Calculated properties

r²SCAN+rVV10 predicts that AlMe2(OiPr) adsorbed on bare Mo(110) (molecular adsorbate, areal density 0.89 nm⁻²) (remark: at best metastable, as a reacted form is lower in r2SCAN+rVV10) has a largest change in C-O bond length on adsorption of 0.046 Å.